the AlH(CH<sub>3</sub>)<sub>2</sub> + HCOOH → Al(HCOO)(CH<sub>3</sub>)<sub>2</sub> + H<sub>2</sub> TS (protolysis, gas phase) (along the singlet reaction coordinate) was studied in ωB97X-D3(BJ), where its forming H–H bond length equals 1.05 Å and its Mayer bond-order index for the developing H-H bond equals 0.41.

the SiH(CH<sub>3</sub>)<sub>3</sub> + HCl → SiCl(CH<sub>3</sub>)<sub>3</sub> + H<sub>2</sub> TS (protolysis, gas phase) (along the singlet reaction coordinate) was studied in ωB97X-D3(BJ), where its forming H–H bond length equals 0.86 Å and its Mayer bond-order index for the developing H-H bond equals 0.54.

Within ωB97X-D3(BJ), the vapor-phase conversion of Rh(CH<sub>2</sub>CHCH<sub>2</sub>)(CO)<sub>2</sub> into RhH<sub>2</sub>(CH<sub>2</sub>CHCH<sub>2</sub>)(CO)<sub>2</sub> via H<sub>2</sub> oxidative addition (remark: a species has a lower, rearranged form) is found to have a product H-H distance (bond broken in the reaction) of 1.92 Å, a Mayer bond order of the broken H–H bond in the product of 0.05, a product Rh-H bond length (bond formed by the reaction) of 1.57 Å and a Hirshfeld charge on Rh in the product of 0.24 e.

the transition state of the gas-phase protolysis WH2Cp2 + HCl → WHCp2Cl + H2 (along the singlet reaction coordinate) was studied in ωB97X-D3(BJ), where its forming H–H bond length equals 0.79 Å and its Mayer bond-order index for the developing H-H bond equals 0.78.

Within ωB97X-D3(BJ), the transition state of the gas-phase oxidative addition Ru(PhEt) + H2 → RuH2(PhEt) (triplet path, step 2 of 2; PhEt: ethylbenzene) is found to have an internuclear distance R(H-H) of the bond that undergoes scission of 1.30 Å, a bond order (Mayer) of the cleaving H–H bond of 0.23, a Ru-H bond distance (bond that forms during the reaction) of 1.61 Å and a Ru-H Mayer bond order (bond formed by the reaction) of 0.75.

Within ωB97X-D3(BJ), the gas-phase addition Ta((CH3)3CN)(N(CH3)2)3 + H2 → TaH((CH3)3CNH)(N(CH3)2)3 is found to have a product H-H distance (bond broken in the reaction) of 3.12 Å, a Mayer bond order of the broken H–H bond in the product of 0.00, a product Ta-H bond length (bond formed by the reaction) of 1.78 Å, a product Mayer bond order for the newly created Ta–H bond of 0.98, a product H-N bond length (bond formed by the reaction) of 1.02 Å and a product Mayer bond order for the newly created H–N bond of 0.92.

Within ωB97X-D3(BJ), the gas-phase reaction HCl + SiH(NH2)3 → H2 + SiCl(NH2)3 (second reactant: a molecular model of a hydride on nitride; surface modeled: silicon nitride) is found to have a H-H distance (new bond in the first product) of 0.76 Å, a H-H Mayer bond order (new bond in the first product) of 1.00, a d(Si–Cl) of the new bond in the second product of 2.07 Å, a Si-Cl Mayer BO (bond formed, product 2) of 1.10 and a Hirshfeld charge at the Si center of the second product of 0.44 e.

Within ωB97X-D3(BJ), the gas-phase oxidative addition Rh(C2H4)2(acac) + H2 → RhH2(C2H4)2(acac) (acac: acetylacetonate) is found to have a product H-H distance (bond broken in the reaction) of 2.07 Å, a Mayer bond order of the broken H–H bond in the product of 0.00, a product Rh-H bond length (bond formed by the reaction) of 1.53 Å, a product Mayer bond order for the newly created Rh–H bond of 0.87 and a Hirshfeld charge on Rh in the product of 0.38 e.

Within ωB97X-D3(BJ), the gas-phase oxidative addition Cu(hfac) + H2 → CuH2(hfac) (hfac: hexafluoroacetylacetonate) (remark: a species has a lower, rearranged form; a species is a high-lying triplet, not what would really form) is found to have a product H-H distance (bond broken in the reaction) of 2.45 Å, a Mayer bond order of the broken H–H bond in the product of 0.00, a Cu-H distance (shorter new bond in the product) of 1.52 Å, a Cu-H Mayer bond order (shorter new bond in the product) of 0.83, a Cu-H distance (longer new bond in the product) of 1.74 Å and a Cu-H Mayer bond order (longer new bond in the product) of 0.44.

the gas-phase reaction NH3 + SiH(NH2)3 → H2 + Si(NH2)4 (second reactant: a molecular model of a hydride on nitride; surface modeled: silicon nitride) was studied in ωB97X-D3(BJ), where its H-H distance (new bond in the first product) equals 0.76 Å, its H-H Mayer bond order (new bond in the first product) equals 1.00, its d(Si–N) of the new bond in the second product equals 1.72 Å, its Si-N Mayer BO (bond formed, product 2) equals 1.18 and its Hirshfeld charge at the Si center of the second product equals 0.46 e.

Within ωB97X-D3(BJ), an intermediate in the gas-phase oxidative addition of H<sub>2</sub> to Ru(CH<sub>2</sub>CHCHCH<sub>2</sub>)(CO)<sub>2</sub> to give RuH<sub>2</sub>(CH<sub>2</sub>CHCHCH<sub>2</sub>)(CO)<sub>2</sub> (2S+1 = 1, both reactant-side and product-side bonds present) is found to have an internuclear distance R(H-H) of the bond that undergoes scission of 0.88 Å, a bond order (Mayer) of the cleaving H–H bond of 0.60, a Ru···H separation for the shorter bond made in the reaction of 1.75 Å, a Ru-H Mayer index, shorter of the reaction's new bonds of 0.35, a Ru···H separation for the longer bond made in the reaction of 1.76 Å and a Mayer BO of the longer Ru-H bond created by the reaction of 0.35.

the transition state of the gas-phase protolysis SiH(CH3)3 + N2H4 → Si(CH3)3(NHNH2) + H2 (singlet path) was studied in ωB97X-D3(BJ), where its forming H–H bond length equals 1.24 Å and its Mayer bond-order index for the developing H-H bond equals 0.39.